Calculated properties

When Li₂CrCl₄ [C2/c] is calculated with r²SCAN+U, the theoretical least direct gap is 1.75 eV.
When ordered Sn₀.₅Ge₀.₅F₃ [Fm3̄m] is calculated with r2SCAN, the theoretical least direct gap is 4.64 eV and the theoretical band gap with spin-orbit coupling is 4.11 eV.
When KCaMnCl₅ [C2/c] is calculated with r²SCAN+U+rVV10, the theoretical least direct gap is 4.85 eV.
We ran r²SCAN+rVV10 on Rb2LiDyBr6 [Fm-3m] (remark: 4f levels left out) and found that its theoretical least direct gap is 4.65 eV.